{"compound": "NbNiAuAl", "space_group": "P4mm", "method": "DFT-r2SCAN", "DOS(E_F) [per eV per atom]": 0.76}
{"compound": "tetragonal ScIr5Ga4", "space_group": "P4/mmm", "system": "iridium-193 Mössbauer spectra", "method": "DFT-r2SCAN", "average Mössbauer isomer shift (IS) referenced to iridium metal [mm/s]": -0.70}